compound & space group & case & theory & remark & result \\
\hline
aqueous reaction Si(OH)2(CH3)(OSi(OH)3) + H3PO4 → Si(OH)2(CH3)(OP(O)(OH)2) + Si(OH)4 & - & 1 M undissociated species in pure water, implicit solvent only & LC-ωPBE-D3(BJ)/SMD//B3LYP-D4 & checked against only a few measurements & Gibbs energy of reaction at 25 °C 4.0 kJ/mol \\
Si(001)-2×1 without spectator adsorbates & - & band of the bend of GeH bonded to three Si (2 modes per cell) at the reacting site before the step H* + H* → H2(g) (at the two atoms of one dimer (Si-H and Ge-H)), cell area 2.4 nm² & DFT (PBEsol) & not checked against measurements & infrared intensity (per cell, field normal to the surface) 0.1 km/mol \\
a-Ga-Zn-O (cation ratio Ga:Zn = 1:5) & - & O atom (bonded to 2 Ga and 2 Zn; 3.09 Å from the defect) at an O vacancy (charge 0; the missing O was bonded to 1 Ga and 3 Zn; nearest metals Zn at 1.3 Å, Zn at 1.6 Å, Zn at 1.8 Å, Ga at 2.3 Å and Zn at 3.3 Å) & r2SCAN meta-GGA & such values missed their lab check; a learned potential made the glass & quadrupole coupling C_Q of ¹⁷O 3.24 MHz; field-gradient asymmetry η 0.74 \\
ZrSiO4 & I41/amd & N on O's site, charge 0, spin 1/2, about Cs symmetry, nucleus: Zr with 7 O at 2.13 to 2.33 Å and 1 N at 2.28 Å, 2.28 Å from the atom with the most spin & r²SCAN on HSE06 geometries & the isotropic part lacks core polarization; in a test radical the isotropic part was over 25% off the all-electron value & axial ⁹¹Zr hyperfine coupling b (A∥ = a + 2b) 0.47 MHz \\
low-density a-InGaZnO$_{4}$ (ρ = 4.75 g/cm³) & - & Ga atom (bonded to 5 O; to 4 O without the defect; 3.59 Å from the defect) at interstitial H (charge -1; as H on metal; nearest metals In at 1.9 Å, In at 1.9 Å, Ga at 3.2 Å, Ga at 3.2 Å and Zn at 3.3 Å) & LAK on r²SCAN geometries & such values missed their lab check; a learned potential made the glass; usually not the lowest form at this charge; includes a lasting rearrangement of the glass & quadrupole coupling C_Q of ⁷¹Ga 11.3 MHz \\
boron atom adsorbed on the Al termination of RuAl(100) & - & most favorable site, 1.4 B atoms nm⁻² & rev-vdW-DF2 & - & vibrational frequency of B in the fixed host (lowest of three modes) 381 cm⁻¹; vibrational frequency of B in the fixed host (middle of three modes) 455 cm⁻¹; vibrational frequency of B in the fixed host (highest of three modes) 457 cm⁻¹ \\
amorphous SiO$_{2}$ bearing 4.1 OH groups per square nanometer & - & O atom (in a molecule with no bond to the surface; bonded to H and C; accepting an H bond from O, donating an H bond to O) of intact adsorbed iPrOH, surface concentration Γ = 0.69 nm⁻² & r²SCAN ΔSCF on r²SCAN+rVV10 geometries & not checked against measurements; one small patch, and a learned potential made the glass; the surface is metastable, as it has a lower form & core-level O 1s binding-energy shift (relative to O bonded to H and C in gaseous iPrOH) -0.20 eV; initial-state part of the O 1s shift (relative to O bonded to H and C in gaseous iPrOH) 0.95 eV; final-state (screening) part of the O 1s shift (relative to O bonded to H and C in gaseous iPrOH) -1.15 eV \\
HfZrO$_{4}$ & Pc, monoclinic & H in an interstitial position complexed with the O self-interstitial, polar orthorhombic phase, Hf and Zr in alternate (001) planes, charge -1, at a 3-fold site of O, C1 symmetry, local vibrational mode: the 3rd highest of 3 found about its light atoms, a bend or wag of H across its bond to O & r2SCAN meta-GGA & further local modes may be missing & share of the mode's kinetic energy (on the defect's H) 0.88; share of the mode's kinetic energy (on the defect's O) 0.03 \\